DFT results

We ran r2SCAN+rVV10 on GdZnSi in P-6m2 and found that its ΔH_f is -0.70 eV atom⁻¹.
We ran r2SCAN+rVV10 on SnCdCuAgTe4 in I-4 and found that its density is 6.03 g/cm³, its energy relative to competing phases is 18 meV/atom and its cohesive energy of the solid is 3.00 eV atom⁻¹.
When Al5Cu24 in I-43m is calculated with r2SCAN, the average vacancy-set energy is 0.43 eV.
When V3Si2 in P4/mbm is calculated with PBEsol, the magnetic moment is 0.00 μB/atom.
We ran r2SCAN on SnHf2O5 in Pmmn and found that its V/N is 13.1 A^3/atom.
We ran r2SCAN on a (211) slab of SnCd2S4 in I-42m and found that its surface energy γ is 0.44 J/m2.
We ran r2SCAN on Zn8CdMg7Si16As32 in I-4 (gap: own, wavelength: 589, thickness: 500) and found that its calculated absorption onset offset E_onset − E_g is 0.28 eV, its calculated Kane energy E_P of the lowest direct interband transition is 0.00 eV, its refractive index at a wavelength of 589 nm is 3.53 and its birefringence at 589 nm is 0.099.
We ran r2SCAN+rVV10 on Cd2Mg2TeSe3 in C2 and found that its compression modulus is 49 GPa.
When Al4Tb in Imma is calculated with r2SCAN (remark: 4f moments left out), the magnetic moment is 0.00 μB/atom.
We ran r2SCAN+rVV10 on Ga3Rb in I-4m2 and found that its compression modulus is 40 GPa.
When Lu2ZrO5 in P1 is calculated with r2SCAN, the density is 8.30 g/cm³, the energy relative to competing phases is 30 meV/atom and the cohesive energy of the solid is 7.37 eV atom⁻¹.
We ran r2SCAN+rVV10 on Al2Au6Cu in Fmmm and found that its compression modulus is 155 GPa.
When the (0001) surface of TbAl2Si2 in P-3m1 is calculated with r2SCAN, the surface energy γ is 0.89 J/m2.
We ran HSE06 on ullmannite-type IrBiSe and found that its calculated minimum direct band gap is 1.61 eV and its calculated E_g (with SOC) is 1.01 eV.
We ran HSE06 on Sb2O2Te in I4/mmm and found that its calculated energy gap is 0.00 eV.
We ran r2SCAN+rVV10 on SnInAgS4 in Imma and found that its V/N is 22.3 A^3/atom.
When the (111) surface of CaB6 in Pm-3m is calculated with r2SCAN, the work function φ is 4.65 eV. Experimentally, CaB6 (Pm-3m) has a work function of 2.9 eV (thermionic emission).
When a (103) slab of AgZr2 in I4/mmm is calculated with r2SCAN+rVV10, the surface energy γ is 1.84 J/m2.
We ran r2SCAN on a (101) slab of YS2 in P2_1/c and found that its surface energy γ is 0.73 J/m2.
When wurtz-stannite HgCu2SiS4 is calculated with r2SCAN+rVV10, the ⟨γ⟩_Wulff is 0.49 J/m2 and the E_form (5 nm NP) is -0.416 eV atom⁻¹.
When BiGdTe3 in R3m is calculated with r2SCAN+rVV10, the lowest optical phonon frequency ω_opt(Γ) is 37 1/cm.
When NiSi2P3 in Imm2 is calculated with r2SCAN, the G is 62 GPa and the Young's modulus is 158 GPa.
When an As interstitial defect (As_{i}) in SnSi2O6 in C2/c is calculated with the study of a defect (r2SCAN, against HSE06's band edges), the mid-gap defect formation energy in the most favourable chemical-potential limit is 2.59 eV and the formation energy of the interstitial with the Fermi level at midgap, referenced to the pure element is 2.59 eV.
When AlBe15Si16As32 in I-4 is calculated with r2SCAN, the density is 4.09 g/cm³, the energy relative to competing phases is 19 meV/atom, the cohesive energy of the solid is 3.83 eV atom⁻¹ and the D(E_F) is 0.11 per eV per atom.
We ran r2SCAN on Nb2Bi2BaO9 in Cmc2_1 and found that its magnetic moment is 0.00 μB/atom.
We ran r2SCAN on urusovite (CuAlO5As) and found that its G is 37 GPa and its Young's modulus is 95 GPa.
When Ir6Y17LuO36 in P1 is calculated with r2SCANh, the magnetic moment is 0.00 μB/atom.
We ran r2SCAN on Zn16AgSi15O48 in P1 and found that its compression modulus is 81 GPa.
We ran r2SCAN on Sm2CuGe2O8 in Cm (remark: 4f moments left out) and found that its largest atom-resolved magnetic moment is 0.65 Bohr magnetons, its spontaneous magnetization is 0.00 T and its E(lowest non-FM order) − E(FM) is -4 meV per magnetic atom.
When a (010) slab of Ti8MgCa3F40 in Cm is calculated with r2SCAN (remark: perhaps lowered by a distortion), the surface energy γ is 0.26 J/m2.
We ran r2SCAN on Cu3PbO6 in Cmmm and found that its density is 7.56 g/cm³, its energy relative to competing phases is 31 meV/atom, its cohesive energy of the solid is 3.88 eV atom⁻¹ and its D(E_F) is 0.23 per eV per atom.
We ran r2SCAN on a (011) slab of ZrK2O3 in Pnma and found that its ionization potential is 3.74 eV.